Simulation summary

Task: estimate the DFT-PBEsol result for aluminium nitride (AlN) (P6_3mc) (wurtzite, (0001)[1-100] shear at a fixed hydrostatic pressure of 8 GPa, other stress components relaxed, stress and strain relative to the hydrostatic state).
Answer: Cauchy shear stress τ under 21% shear deformation 16.9 GPa, Cauchy shear stress τ under 24.5% shear deformation 17.6 GPa, Cauchy shear stress τ under 26.1% shear deformation 17.6 GPa, Cauchy shear stress τ under 28% shear deformation 17.5 GPa and Cauchy shear stress τ under 31.5% shear deformation 16.6 GPa

Q: What does DFT-r2SCAN give for elemental silicon (Si) (Fd-3m) ((111)[11-2] shear superimposed on a constant hydrostatic tensile stress of 2 GPa, other stress components relaxed, stress and strain relative to the hydrostatic state)?
A: The Cauchy shear stress τ under 42% shear deformation is 9.51 GPa and the Cauchy shear stress τ under 45.5% shear deformation is 9.35 GPa.

Task: estimate the RPBE result for GaN (P63mc) (wurtzite structure, under a constant hydrostatic pressure of 4 GPa, in shear on (0001) along [1-100], other stresses relaxed, stress and strain counted from the hydrostatic state).
Answer: Cauchy shear stress τ under 1.4% shear deformation 1.23 GPa, Cauchy shear stress τ under 3.5% shear deformation 3.06 GPa, Cauchy shear stress τ under 7% shear deformation 6.00 GPa, Cauchy shear stress τ under 10.5% shear deformation 8.76 GPa, Cauchy shear stress τ under 14% shear deformation 11.3 GPa and Cauchy shear stress τ under 17.5% shear deformation 13.5 GPa

Q: What does RPBE give for SiC (P63mc) (4H polytype, in shear on (11-20) along [0001], other stresses relaxed)?
A: The Cauchy shear stress τ under 1.4% shear deformation is 2.18 GPa, the Cauchy shear stress τ under 3.5% shear deformation is 5.45 GPa, the Cauchy shear stress τ under 7% shear deformation is 10.8 GPa, the Cauchy shear stress τ under 10.5% shear deformation is 16.0 GPa, the Cauchy shear stress τ under 14% shear deformation is 20.9 GPa and the Cauchy shear stress τ under 17.5% shear deformation is 25.4 GPa.

Q: What does RPBE give for copper (Cu) (Fm-3m) (pure shear stress on the (110) plane in the [1-10] direction)?
A: The Cauchy shear stress τ under 14% shear deformation is 2.10 GPa, the Cauchy shear stress τ under 15.8% shear deformation is 2.08 GPa, the Cauchy shear stress τ under 17.5% shear deformation is 1.99 GPa and the Cauchy shear stress τ under 21% shear deformation is 1.66 GPa.